DFT results

| Crystal | Space group | System | Theory | Remark | Result | experiment |
|---|---|---|---|---|---|---|
| beta-Nb2N | P-31m | (11-20) surface, 10.5 Å film | DFT-LDA | - | mean distance to the nearest neighbour 2.098 Å; distance between the film's outermost nuclei 9.143 Å; shortest distance between two atoms 2.055 Å | - |
| HfZrVSe6 | - | two-dimensional structure | DFT-LDA | - | net magnetic moment 0.13 μB per atom | - |
| rutile GeO2 | No. 136 | Vac_Ge^{0}, 48-atom cell, O-rich | PBEsol+D3(BJ) | doubtful: it includes the strain energy of another functional's geometry | formation energy 6.17 eV | - |
| Al3V3N8 | P-6 | C substituting for N (next to 3 V), 12.5% C | DFT (PBE) | - | spin polarisation near the Fermi level -1.00 % | - |
| TaWMo(1 0 0) surface | No. 42 | 4.8 Å film | DFT (PBEsol) | - | density of states within about 0.2 eV of the Fermi level 1.396 states/eV per atom | - |
| HfMoO5(0 1 0) surface | No. 8 | 7.7 Å film | HSE06@PBE | - | ionization potential 8.15 eV | - |
| MgLiP | P-62m | - | DFT (PBE) | - | volume 15.9 Å³ per atom | - |
| In3Ga4AlP8 | Pm | - | HSE03 | - | calculated widest gap near the Fermi level 1.694 eV; calculated gap between filled and empty levels 1.694 eV | - |
| TaVS5 | No. 25 | - | PBE+D3(BJ) | - | lattice constant a 4.222 Å; lattice constant b 4.708 Å; lattice constant c 8.401 Å; density 3.900 g/cm³; mean distance to the nearest neighbour 2.237 Å; mean spacing of the layers 8.401 Å | - |
| LaAu2Si2 | No. 139 | Li_Au, 1 in 10 | DFT (PBE) | - | density of states within about 0.4 eV of the Fermi level 0.284 states/eV per atom | - |
| MoN | P63/mmc | W substituting for Mo (site 1 of 2), 6.25% W | DFT (r2SCAN) | - | density of states within about 0.4 eV of the Fermi level 0.380 states/eV per atom | - |
| AgP2VSe6 | No. 5 | two-dimensional structure, 2 layers | PBE+D3(BJ) | - | cleavage energy 0.33 J/m² | - |
| AlB2P3 | Cmc21 | Hg substituting for Al, 1 in 12 | DFT (r2SCAN) | doubtful | net spin moment of the cell 0.252 μB; largest spin moment on one atom 0.022 μB | - |
| WN | P63mc | (11-20) surface, 7.2 Å film | DFT (PBEsol) | - | work function 4.21 eV | WN (phase not stated): work function 5 eV |
| β-Si3N4 | - | C_N (site 1 of 2), 1 in 16 | HSE06@PBE | - | calculated widest gap near the Fermi level 3.217 eV; calculated gap between filled and empty levels 1.894 eV; net spin moment of the cell 1 μB; largest spin moment on one atom 0.224 μB | undoped Si3N4 (amorphous): band gap 5.0 eV (stoichiometric) |
| InTe | No. 160 | Vac_Te^{0} (site 2 of 2), under +1.2% of biaxial strain in the (0001) plane, 28-atom cell, In-rich | DFT-LDA | doubtful: it includes the strain energy of another functional's geometry | formation energy 1.79 eV | - |